DFT results

Crystal & Space group & System & Functional & Remark & Ionization energy [eV] \\
\hline
zirconium titanate & - & film with its surfaces parallel to the (110) planes, about 7 Å thick ({100} on the underlying tetragonal axes) & r2SCAN & - & 7.81 \\
Cd4SnS5 & I4/mmm & (100) surface, 7.7 Å film & rev-vdW-DF2 & - & 5.15 \\
Ag2HgSiSe3Te & Cm & (010) surface, 4.2 Å film & mBEEF & - & 5.69 \\
MgAg2GeS4 & I-4 & (100) surface, 14.1 Å film & vdW-DF3-opt2 & - & 6.23 \\
In₂Sb₂Se₃Te₃ & C2/m & 2D slab, 2 layers & r2SCAN+D4+SOC & - & 5.38 \\
CuNiSbS3 & P212121 & (001) surface, 12.1 Å film & r2SCAN+rVV10 & - & 5.15 \\
BaCaCdPAs & Cmc21 & (010) surface, 8.6 Å film & LDA & - & 2.61 \\
Li₂KF₃ & I4/mmm & (100) slab, 5.6 Å film & N12-SX & - & 8.47 \\
In₃PSb₂ & Cm & (010) slab, 20.1 Å film & r2SCAN & - & 4.74 \\
Cd₂BeO₃ & Cmc2₁ & (110) slab, 15.0 Å film & HSE12 & - & 6.38 \\
YBiO3 & R-3 & (0001) surface, 4.9 Å film & HSE06 & - & 3.67 \\
GaMgNO & Pca2₁ & (100) slab, 8.4 Å film & PBEsol & - & 5.10 \\
AgSbS & Pnma & (100) slab, 6.2 Å film & r2SCAN+D3(BJ)-ATM & - & 4.93 \\
hafnium(IV) nitride & C2/m & (001) slab, 16.2 Å film & r2SCAN & - & 5.41 \\
HgCu₂SiSSe₃ & Cm & (010) slab, 12.0 Å film & r2SCAN & - & 5.57 \\
CuScSrTe₃ & Cmcm & (110) slab, 12.1 Å film & HSE06 & - & 4.91 \\
TeO2 & Fdd2 & (010) surface, 10.6 Å film & r2SCAN & - & 6.11 \\
PdKCsH₂ & I4mm & (110) slab, 9.0 Å film & HLE17 & - & 3.52 \\
Ti₂CeO₆ & P-31m & (11-20) slab, 10.1 Å film & r2SCAN & - & 7.35 \\
barium copper sulfur fluoride & - & film with its surfaces parallel to the (100) planes, about 8 Å thick, with Br for the outermost F & optB86b-vdW & - & 4.87 \\
LiKO & Cmce & (001) slab, 9.6 Å film & r2SCAN & - & 4.22 \\
KLiS & P63/mmc & (11-20) surface, 4.2 Å film & HSE06 & - & 4.23 \\
InSb₃S₂Te₄ & P1 & 2D slab, 1 layer & rVV10 & - & 5.59 \\
In₅NP₂Sb₂ & R3m & (11-20) slab, 8.4 Å film & HSEsol & doubtful: this k-mesh is coarse for a metal & 5.26 \\
Hf5Se6Te4 & Cm & sheet, 1 layer & HSE06+D3(BJ) & doubtful: this k-mesh is coarse for a metal & 5.21 \\
gallium diiodide & C2 & (100) slab, 20.6 Å film & r2SCAN+rVV10 & - & 6.60 \\
SnTa₂O₆ & C2/m & (010) slab, 7.7 Å film & PBEsol & - & 5.65 \\
baddeleyite-type hafnium oxide & - & (110) slab, 10.8 Å film & HSE12 & - & 7.15 \\
SnGeTe2 & Cm & (010) surface, 10.7 Å film & HISS & - & 4.86 \\
orthorhombic LaYO3 & Pnma & (100) surface, 12.1 Å film & HSE06 & - & 6.04 \\
In₄P₃As & P3m1 & (11-20) slab, 8.4 Å film & r2SCAN+D3(BJ)-ATM & - & 5.53 \\
Hg₂SiTe₄ & I-42m & (101) slab, 16.7 Å film & r2SCAN+rVV10+SOC & - & 5.37 \\